crystal, space group, system, method, remark, work function [eV]
CuIrTi4, -, "film, in (110) orientation,, about 8 Å thick, with Ag for the outermost Cu", r2SCAN meta-GGA, doubtful, 4.17
AuV6, #148, "(10-10) face, 16.1 Å film", r²SCAN+D3(BJ)-ATM+SOC, -, 4.31